Calculated properties

Formula, Space group, Method, k²_max (thickness-shear mode) [%], Largest effective transverse piezoelectric coefficient of a clamped film [C m⁻²], "Maximum harvesting FOM (e_31,f)²/(ε_0ε_r) [GPa]"
rhombohedral Ca₂YSbO₆, R3, r2SCAN meta-GGA, 5.9, 0.96, 5.9
Ca4ZnCoSi4O14, P-4, r²SCAN+U and HSE06, 0.9, 0.21, 0.46
hexagonal Sr₄OI₆, P6₃mc, r²SCAN+rVV10 and r²SCAN, 0.1, 0.03, 0.02
Ga4SbAs3, P-43m, r²SCAN+rVV10 and r²SCAN, 0.8, 0.24, 0.5
rhombohedral SnP₂Se₆, R3, r²SCAN+rVV10 and r²SCAN, 0.6, 0.19, 0.27
orthorhombic SrB₄O₇, Pmn2₁, r2SCAN meta-GGA, 1.0, 0.65, 5.1
α-Pb₃V₂O₈, C2, r2SCAN meta-GGA, 14.7, 0.95, 3.0
tetragonal Zn₂SnSe₄, I4̄2m, r²SCAN+rVV10 and r²SCAN, 0.7, 0.17, 0.3
orthorhombic Sr₂GeSe₂S₂, Ama2, r²SCAN+rVV10 and r²SCAN, 10.3, 0.65, 4.2
triclinic C₂H₁₄Mn₂N₂O₁₀P₂, P1, r²SCAN+U+rVV10 and HSE06, 6.7, 0.44, 2.9
hexagonal La₃ZnAlS₇, P6₃, r2SCAN meta-GGA, 15.1, 1.15, 7.7
cubic YRhTe, F4̄3m, r2SCAN meta-GGA, 0.2, 0.13, 0.11
monoclinic BaMg₃GeN₄, Cm, r2SCAN meta-GGA, 1.2, 0.49, 1.8
trigonal SrBPO₅, P3₁21, r2SCAN meta-GGA, 1.3, 0.32, 1.5
monoclinic Cu₃POSe₃, Cm, r2SCAN meta-GGA, 2.8, 0.32, 1.1
monoclinic Sn₄SeS₃, Pm, r²SCAN+rVV10 and r²SCAN, 1.8, 0.31, 0.42